Simulation summary

1. BaZrO3 (110) [Pm-3m] on LaSb5O12 (10-14) [R-3m]: r2SCAN+rVV10 interface separation energy 1.45 J m-2, minimum interfacial distance 1.89 angstrom, interface dipole potential -0.769 eV